Q: What does DFT-LDA give for CaMgSn (P4/nmm, tetragonal)?
A: The density of states N(E) averaged over approximately EF ± 0.2 eV is 0.194 states/eV per atom.